Pd2Se3 (space group Pmmn)
functional: r2SCAN+rVV10
effective electron mass in the c direction: 0.50 m_0
conduction-band effective mass along a: 0.78 m_0
effective electron mass in the b direction: 1.4 m_0

CsPbRhF6 (space group Imma)
functional: DFT (r2SCAN)
conduction-band effective mass along a: 0.76 m_0

orthorhombic barium tetrafluorostannate (space group Amm2)
functional: DFT (r2SCAN)
conduction-band effective mass along a: 0.50 m_0
effective electron mass in the b direction: 0.62 m_0
effective electron mass in the c direction: 0.69 m_0

monoclinic C5H13NO7 (space group P2_1)
functional: r2SCAN+rVV10
electron effective mass at 4° from the c axis: 3.6 m_0
effective electron mass in the b direction: 5.5 m_0
m_n* at 4° to the bc-plane normal: 12 m_0

CsLiZrBr6 (space group P-31c)
functional: r2SCAN+rVV10
m_n* parallel to the (001) plane: 6.4 m_0
effective electron mass in the c direction: 14 m_0

Mg2PuIrO8 (space group Cmmm)
functional: DFT (r2SCAN)
effective electron mass in the c direction: 0.93 m_0
conduction-band effective mass along a: 33 m_0

C14H15N3 (space group P-1)
functional: r2SCAN+rVV10
electron effective mass at 23° from [1−1−1]: 4.3 m_0
electron effective mass at 21° from [11−1]: 11 m_0
electron effective mass at 7° from [101]: 21 m_0

C13H11ClF3NO2 (space group P-1)
functional: r2SCAN+rVV10
m_e* at 6° from a: 9.6 m_0
electron effective mass at 13° from [011]: 24 m_0

tetragonal NpO2Br2 (space group I4/mmm)
functional: r2SCAN+rVV10
m_n* parallel to the (001) plane: 1.5 m_0

orthorhombic C6H7BrO3 (space group P2_12_12_1)
functional: r2SCAN+rVV10
effective electron mass in the c direction: 1.6 m_0
effective electron mass in the b direction: 2.4 m_0
conduction-band effective mass along a: 8.0 m_0

SrCrP2O7 (space group P21/c)
functional: r2SCAN+U
effective electron mass in the b direction: 4.0 m_0

triclinic Cs2As2O5 (space group P1)
functional: DFT (r2SCAN)
m_e* at 20° from a: 0.85 m_0
electron effective mass at 16° from [1−10]: 1.2 m_0
electron effective mass at 15° from [01−1]: 1.4 m_0

orthorhombic CsP4N7 (space group Pnma)
functional: DFT (r2SCAN)
effective electron mass in the c direction: 0.52 m_0
conduction-band effective mass along a: 0.96 m_0
effective electron mass in the b direction: 3.4 m_0

corundum-type indium sulfide
functional: DFT (r2SCAN)
m_n* parallel to the (001) plane: 0.11 m_0
effective electron mass in the c direction: 0.11 m_0

CsAg2F7 (space group C2/c)
functional: DFT (r2SCAN)
m_e* at 12° from a: 3.0 m_0
electron effective mass in a direction tilted 12 degrees from the perpendicular to the ab plane: 20 m_0

monoclinic C7H2NBr2Cl (space group P2_1/m)
functional: r2SCAN+rVV10
electron effective mass at 23° from [101]: 1.8 m_0
electron effective mass at 9° from [10−1]: 5.5 m_0
effective electron mass in the b direction: 10 m_0

KNpH2Br8 (space group P-1)
functional: r2SCAN+rVV10
[011]-direction electron mass: 1.7 m_0
m_n* at 9° to the bc-plane normal: 18 m_0

orthorhombic NaAs4O6Br (space group Pnma)
functional: r2SCAN+rVV10
effective electron mass in the b direction: 0.53 m_0
conduction-band effective mass along a: 1.9 m_0
effective electron mass in the c direction: 2.0 m_0

tetragonal silica (space group I-42d)
functional: DFT (r2SCAN)
m_n* parallel to the (001) plane: 0.56 m_0
effective electron mass in the c direction: 0.55 m_0
observed: SiO2 (amorphous): electron mass 0.5 m_e (film, tunnelling effective mass, thermally grown thin oxide, Fowler-Nordheim tunnelling)

monoclinic C5H10Cl2O2 (space group Cc)
functional: r2SCAN+rVV10
[101]-direction electron mass: 0.78 m_0
electron effective mass at 2° from [10−1]: 7.0 m_0
effective electron mass in the b direction: 13 m_0

alpha-lead tin fluoride (space group P4/nmm)
functional: r2SCAN+rVV10
m_n* parallel to the (001) plane: 0.49 m_0
effective electron mass in the c direction: 2.6 m_0

trigonal ordered Ba1.5Ca0.5SnO3 (space group P-3m1)
functional: DFT (r2SCAN)
m_n* parallel to the (001) plane: 0.50 m_0
effective electron mass in the c direction: 1.3 m_0

Rb4InI5 (space group I4)
functional: r2SCAN+rVV10
effective electron mass in the c direction: 0.17 m_0

tetragonal Ra3Tc2O7 (space group I4/mmm)
functional: DFT (r2SCAN)
m_n* parallel to the (001) plane: 0.25 m_0